Calculated properties

When Cu2 S4 Ta1 Tl1 (space group Ama2) is calculated with r2SCAN shifted to the HSE06 gap, the onset of direct absorption at 1 per μm is 2.91 eV, the theoretical onset above band gap is 0.16 eV, the onset of direct absorption at 10 per μm is 3.31 eV, the direct absorption at 589 nm is 0.00 per μm and the efficiency of an ideal solar cell 0.5 μm thick by direct absorption is 5.7 %. We ran r2SCAN+rVV10 shifted to the HSE06 gap on Ca1 Cl1 H1 O1 (space group P3m1) and found that its onset of direct absorption at 1 per μm is 6.77 eV, its theoretical onset above band gap is 0.02 eV, its onset of direct absorption at 10 per μm is 7.68 eV, its direct absorption at 589 nm is 0.00 per μm and its efficiency of an ideal solar cell 0.5 μm thick by direct absorption is 0.0 %. When Co2 H1 O6 Te1 (space group P1) is calculated with r2SCAN+U shifted to the HSE06 gap, the onset of direct absorption at 1 per μm is 3.97 eV, the theoretical onset above band gap is 0.11 eV, the onset of direct absorption at 10 per μm is 4.09 eV, the direct absorption at 589 nm is 0.00 per μm and the efficiency of an ideal solar cell 0.5 μm thick by direct absorption is 0.0 %. We ran r2SCAN+U shifted to the HSE06 gap on Ba1 O6 Ta1 U1 (space group P-31c) and found that its onset of direct absorption at 1 per μm is 5.14 eV, its theoretical onset above band gap is 1.57 eV, its onset of direct absorption at 10 per μm is 5.52 eV, its direct absorption at 589 nm is 0.00 per μm and its efficiency of an ideal solar cell 0.5 μm thick by direct absorption is 0.1 %.